Compound, System, Method, Remark, Result
Ga vacancy near the GaN(1-100)/SiO2 interface, "0.6 Å into the GaN from interface 2, at a site bonded to 3 N + 1 O", DFT-HSE06, one site in one model; shallow levels aren't counted; includes a wider rearrangement of the stack; the carrier is trapped on other atoms nearby, stable charge with the Fermi level at the VBM of GaN 3 e; stable charge with the Fermi level at the CBM of GaN -3 e
perovskite SrTiO3 with 1 Ca for Sr and 1 Zr for Ti in 8 formula units, "one quasi-random cell, stress-free, space group P1", HSE06 on r²SCAN+rVV10 geometries, not checked against measurements, calculated band gap 3.76 eV
B-substituted Si dangling bond back-bonded to two C and one N near the interface between nitrided SiO2 and 4H-SiC(11-20), 0.7 Å into the 4H-SiC from interface 2, HISS, one site in one model; shallow levels aren't counted, stable charge across the gap of 4H-SiC 0.00 e
CH3C(CH)C(CH)CH3 adsorbed on RuAl(110) exposing both Al and Ru atoms, -, RPBE//rev-vdW-DF2, the same calculation in rev-vdW-DF2 missed its lab check, formation energy (against CH4(g) and H2(g)) 6.60 eV
(101)-oriented α-cristobalite SiO2 with 4.9 × 10¹⁴ surface F atoms/cm², "N atom (bonded to 2 C and Sn, and to Si of the surface) of intact adsorbed Sn(NMe2)4, coverage 0.61 per nm²", PBEsol ΔSCF on r²SCAN+rVV10 geometries, not checked against measurements, core-level N 1s binding-energy shift (relative to N bonded to 2 C and Sn in gaseous Sn(NMe2)4) 1.92 eV
Al–N bond cleavage in AlCl2(H2O)-NH2 (a cluster model of AlN) by OH⁻ in aqueous solution, "3 further explicit waters, etchant at 1 mol/L, hydrolysis", ωB97M-V/C-PCM//B3LYP-D4, "this method missed its lab check; the metal has fewer neighbors than in many solids, so may react far more easily than its film; the metal may hold too few waters; ωB97M-V's barriers on metals are below measured ones", "Gibbs energy barrier at 25 °C (largest rise from the reactants or any minimum reached first) 29.2 kJ/mol; log10 of the Eyring rate per bond in s⁻¹ (25 °C, 1 mol/L of etchant) 7.7"
baddeleyite-type hafnium dioxide, "hydrogen–vacancy defect pair (H(i)–v(Hf)), net spin 1 μB at charge -2 and 0 μB at charge -3", DFT-HSE06, "one charge is never the lowest (negative U); the carrier changes its orbital on the way; one vibration describes it poorly; the host also self-traps holes; such barriers missed their lab check, and real ones can be far lower", Marcus capture barrier (hole capture at charge -3) 0.00 eV
zincite (zinc monoxide), "vacancy–sulfur defect pair (v(Zn)–S(O)), in its lowest form at each charge", DFT-HSE06, not checked against measurements, transition level above valence band (+1/0) 1.11 eV; pressure coefficient of the transition level's height above the valence band (+1/0) -29 meV/GPa; pressure coefficient of the transition level's depth below the conduction band (+1/0) 45 meV/GPa